Simulation summary

When tetragonal Ba<sub>2</sub>HfZrO<sub>6</sub> (P4/mmm) is calculated with PBE0@PBE, the calculated band-gap energy is 5.89 eV.

We ran DFT-LDA on monoclinic TiPdSi<sub>2</sub> (P2<sub>1</sub>/m) (remark: doubtful: it includes the strain energy of another functional's geometry) and found that its heat of formation is -0.54 eV/atom.

When monoclinic Si<sub>4</sub>GeC<sub>3</sub> (Cm) is calculated with GGA-PBEsol, the calculated band-gap energy is 0.00 eV.

When Fe2CoNiB2 (Cm) is calculated with GGA-PBEsol, the DOS near E<sub>F</sub> (about ±0.4 eV) is 0.870 states/eV per atom, the spin polarization P close to the Fermi level is -38.39 %, the max. atomic spin moment m<sub>s</sub> is 1.933 Bohr magnetons and the formation energy referenced to the Fmm2 phases of Fe<sub>3</sub>NiB<sub>2</sub> and Co<sub>3</sub>NiB<sub>2</sub> is 6.376 meV atom⁻¹.

When a neutral oxygen interstitial (O<sub>i</sub>) in B-type scandia (C2/m) (30-atom cell, O-rich) is calculated with SevenNet-0 (machine-learned potential), the ΔE<sub>f</sub> is 1.77 eV.

When bulk Janus 3R-MoSSe is calculated with r²SCAN+rVV10, the calculated minimum direct band gap is 1.780 eV.

We ran GGA-PBEsol on monoclinic Al<sub>3</sub>InGaAs<sub>5</sub> (Pm) and found that its electron effective mass is 0.07 m_0.

When the (11-20) facet of rhombohedral Li<sub>4</sub>Ag<sub>2</sub>PbBi (R3m) (7.1 Å film) is calculated with GGA-PBEsol, the E<sub>vac</sub> − E<sub>F</sub> is 4.00 eV.

When monoclinic Sn<sub>4</sub>Si<sub>3</sub>Ge<sub>5</sub> (Cm) is calculated with GFN1-xTB (tight binding), the modulus of rigidity (Hill average) is 25.64 GPa, the Hill-averaged Young's modulus is 68.31 GPa, the Γ-point frequency of the computational cell's topmost phonon branch is 359.0 cm⁻¹, the formation energy referenced to the Cm phases of SnSi<sub>2</sub> and SnGe<sub>2</sub> is -72.10 meV atom⁻¹, the Poisson's ratio (Voigt–Reuss–Hill average) is 0.332 and the theoretical Vickers hardness (H<sub>v</sub>, empirical model) is 3.872 GPa.

When the (100) facet of tetragonal HZO (I-4m2) (4.0 Å film) is calculated with GGA-PBEsol, the VBM depth below vacuum is 7.38 eV.

When the (11-20) facet of stumpflite (PtSb) (10.6 Å film) is calculated with GGA-PBE, the surface energy σ is 0.64 J/m2.

When monoclinic CaZnHf<sub>2</sub>O<sub>4</sub>F<sub>4</sub> (Cm) is calculated with GGA-PBEsol, the V/N is 11.6 A^3/atom.